First-principles data

Crystal & Space group & System & Method & Average DOS within approximately ±0.4 eV of the Fermi level [states/eV per atom] \\
\hline
ordered W₀.₅Mo₀.₅Ge₀.₅Si₁.₅ & P4mm, tetragonal & Ga on the Si site (Ga_Si) (next to 4 Ge, 1 Mo, 1 Si and 4 W), 1 out of 12 & LDA & 0.224 \\